DFT results

Q: What does PBEsol give for Ti2NbRu3 in Cmmm?
A: The density is 9.339 g/cm³, the mean distance to the nearest neighbour is 2.656 Å, the lattice constant a is 6.152 Å, the lattice constant b is 18.46 Å, the lattice constant c is 3.081 Å and the mean distance from Nb to its 8 nearest neighbours is 2.679 Å.